intermetallic SrMgPdZn [R3m, rhombohedral], neutral Pd_Mg, 32-atom cell
functional: GGA-PBEsol
density of states within about 0.4 eV of the Fermi energy: 0.459 states/eV per atom

molybdenum nitride (Mo3N2) [R-3m, rhombohedral], P_N, 1 in 14
functional: GGA-PBEsol
density of states within about 0.4 eV of the Fermi energy: 0.538 states/eV per atom

Sr2IrCu3Ga4 [P-4m2], neutral Sr vacancy, 30-atom cell
functional: GGA-PBEsol
density of states within about 0.4 eV of the Fermi energy: 0.504 states/eV per atom

La8Bi3Te4Se [R-3m, rhombohedral]
functional: r2SCAN+SOC
density of states within about 0.4 eV of the Fermi energy: 0.552 states/eV per atom

uranium scandium sulfide (UScS3) [Cmcm, orthorhombic], Sb_S (site 1 of 2), 5.56% Sb
functional: PBEsol+SOC
density of states within about 0.4 eV of the Fermi energy: 1.089 states/eV per atom
net spin magnetisation per cell: 11.75 μ_B
maximum local spin moment: 1.893 μ_B
largest single-atom μ_orb (magnitude): 2.751 μ_B

lanthanum cobalt iridium germanide (LaCoIrGe2) [I-4m2, tetragonal], neutral Co_Ge, 25-atom cell
functional: r2SCAN+rVV10
remark: doubtful
density of states within about 0.4 eV of the Fermi energy: 0.571 states/eV per atom
DOS spin polarization near E_F: -9.69 %
net spin magnetisation per cell: 2.425 μ_B
maximum local spin moment: 1.965 μ_B

intermetallic Au3Ag2In3 [C2/m, monoclinic], Mg_In (next to 4 Ag and 6 Au), 1 in 9
functional: WC
density of states within about 0.4 eV of the Fermi energy: 0.291 states/eV per atom

yttrium germanide (Y5Ge3) [P63/mcm, hexagonal], Cd_Ge, 1 in 12
functional: r²SCAN
density of states within about 0.4 eV of the Fermi energy: 0.586 states/eV per atom

intermetallic Ta13Mo3 [Amm2, orthorhombic]
functional: GGA-PBEsol
density of states within about 0.4 eV of the Fermi energy: 1.113 states/eV per atom

intermetallic Sc2Co3Al [R-3m, rhombohedral]
functional: v2-sregTM
density of states within about 0.4 eV of the Fermi energy: 1.198 states/eV per atom

intermetallic Ni5AuInCo [Immm, orthorhombic]
functional: r²SCAN
density of states within about 0.4 eV of the Fermi energy: 0.855 states/eV per atom
DOS spin polarization near E_F: -62.43 %
maximum local spin moment: 2.196 μ_B
formation energy referenced to the I4/mmm phases of Ni5AuIn2 and Ni5AuCo2: 43.44 meV/atom

intermetallic PdAu12Ag3 [P4/mmm, tetragonal], neutral Ag_Au (site 4 of 5), 32-atom cell
functional: HSE06
density of states within about 0.4 eV of the Fermi energy: 0.250 states/eV per atom

A15 niobium-germanium
functional: r²SCAN
density of states within about 0.4 eV of the Fermi energy: 1.064 states/eV per atom

SrPtPd2As [C2/m], La substituting for Sr, 1 in 6
functional: r2SCAN+SOC
density of states within about 0.4 eV of the Fermi energy: 0.448 states/eV per atom

intermetallic Hf2TaIr [P4/mmm, tetragonal], neutral Ta_Ir, 32-atom cell
functional: r2SCAN+SOC
density of states within about 0.4 eV of the Fermi energy: 0.878 states/eV per atom

Ge3Si7C2 [P3m1], neutral C interstitial, 36-atom cell
functional: r²SCAN
remark: doubtful: the cells may differ in a second way, such as a distortion that only some of them made, so their differences needn't come from the stated change
density of states within about 0.4 eV of the Fermi energy: 0.123 states/eV per atom

intermetallic HfNb2Mo [F-43m, cubic], Ta_Hf, 1 in 8
functional: HSE06
density of states within about 0.4 eV of the Fermi energy: 1.128 states/eV per atom

Y8SbAs3Te4 [R-3m, rhombohedral]
functional: SG4
density of states within about 0.4 eV of the Fermi energy: 0.374 states/eV per atom

intermetallic Sr2Pt4Zn3In [P-4m2, tetragonal], neutral Sr_Pt (site 1 of 3), 30-atom cell
functional: optB88-vdW
density of states within about 0.4 eV of the Fermi energy: 0.419 states/eV per atom

intermetallic Au3Ag7Ga [P3, trigonal]
functional: r²SCAN
density of states within about 0.4 eV of the Fermi energy: 0.273 states/eV per atom

intermetallic AuCu2In [I-4m2, tetragonal]
functional: LDA
density of states within about 0.4 eV of the Fermi energy: 0.285 states/eV per atom

magnesium cadmium boride (MgCd3B8) [P6/mmm, hexagonal]
functional: WC
density of states within about 0.4 eV of the Fermi energy: 0.224 states/eV per atom

Cu5Si [Cm], Ge substituting for Si, 1 in 6
functional: GGA-PBEsol
density of states within about 0.4 eV of the Fermi energy: 0.298 states/eV per atom

Ti3TaNb2Ru6 [P-3m1], neutral Ru vacancy (next to 4 Nb and 4 Ti), 36-atom cell
functional: r2SCAN+SOC
density of states within about 0.4 eV of the Fermi energy: 0.772 states/eV per atom

intermetallic MnFeAl4 [P4/mmm, tetragonal]
functional: GGA-PBEsol
density of states within about 0.4 eV of the Fermi energy: 0.524 states/eV per atom
DOS spin polarization near E_F: -44.08 %
maximum local spin moment: 1.077 μ_B

intermetallic Mg4Au3Cu [R-3m, rhombohedral], neutral Mg_Cu, 32-atom cell
functional: GGA-PBEsol
density of states within about 0.4 eV of the Fermi energy: 0.295 states/eV per atom

β-W-type Nb3In, Bi_Nb, 1 in 24
functional: LDA
density of states within about 0.4 eV of the Fermi energy: 1.058 states/eV per atom

L12 trinickel silicide, Re_Si, 25% Re
functional: WC
density of states within about 0.4 eV of the Fermi energy: 0.792 states/eV per atom

intermetallic Mg3Pd12Ga [P4/mmm, tetragonal], neutral Vac_Pd (site 4 of 5), 32-atom cell
functional: r2SCAN+rVV10
density of states within about 0.4 eV of the Fermi energy: 0.741 states/eV per atom

intermetallic W2Rh9Ga [P4/mmm, tetragonal], Zr_W, 1 in 8
functional: GGA-PBEsol
density of states within about 0.4 eV of the Fermi energy: 0.727 states/eV per atom

AlGe27C4 [Cm, monoclinic]
functional: HSE12s
density of states within about 0.4 eV of the Fermi energy: 0.092 states/eV per atom

Ge7Si5C2 [R3m, rhombohedral]
functional: v2-sregTM
density of states within about 0.4 eV of the Fermi energy: 0.093 states/eV per atom